r²SCAN+D3(BJ)-ATM gives rhombohedral Y₂ZnGeO₆ [R3] a formation energy of -2.84 eV per atom.

rev-vdW-DF2 predicts that monoclinic In₈SnPb intermetallic [C2/m] (remark: doubtful: it includes the strain energy of another functional's geometry) has a formation energy of 0.00 eV per atom.

DFT-LDA gives As4Te3 [R-3m] a formation energy of 0.01 eV per atom.

AM05 gives cubic TaRe intermetallic [Pm3̄m] a formation energy of -0.40 eV per atom.

r²SCAN+rVV10 predicts that Sr3PdAs4 [Immm] has a formation energy of -1.06 eV per atom.

GGA-PBEsol predicts that orthorhombic FeAl₂ intermetallic [Fmmm] has a formation energy of -0.30 eV per atom. Experimentally, FeAl2 (P-1) has a formation enthalpy of -81.46 kJ/mol, or -0.2814 eV/atom (298 K).

OFR2 gives rhombohedral MgY₂SnO₆ (magnesium yttrium tin oxide) [R3̄] a formation energy of -2.88 eV per atom.

GGA-PBEsol predicts that rhombohedral ordered AlAs₀.₄Sb₀.₆ [R3m] has a formation energy of -0.21 eV per atom.

PET-OMAD-S (machine-learned potential) gives orthorhombic LaIn₂ intermetallic [Imma] a formation energy of -0.52 eV per atom.

PET-OMat-S (machine-learned potential) predicts that tetragonal Cs₂MnCl₄Br₂ [I4/mmm] has a formation energy of -1.56 eV per atom.

OFR2 gives monoclinic Na₄GaCl₅ (sodium gallium chloride) [C2/m] a formation energy of -1.66 eV per atom.

r²SCAN predicts that trigonal Cs₂ZrBr₆ (cesium zirconium bromide) [P3̄m1] has a formation energy of -2.03 eV per atom. In the lab, Cs2ZrBr6 (Fm-3m) shows a formation enthalpy of -1665 kJ/mol (298 K).